Q: What does rSCAN give for CaPt2Y (P4/mmm) (uniaxial [001] strain of +0.75%) (remark: doubtful)?
A: The mean Fermi velocity ⟨vF⟩ is 7.071 10⁵ m/s.

Task: estimate the PBEsol result for KNa3S2 (P-4m2).
Answer: isotropically averaged refractive index n(λ → ∞) 1.871 and Δn (ne − no) 0.003